Calculated properties

KNbO2 [P6_3/mmc]
functional: LDA
cell volume per atom: 11.9 Å3/atom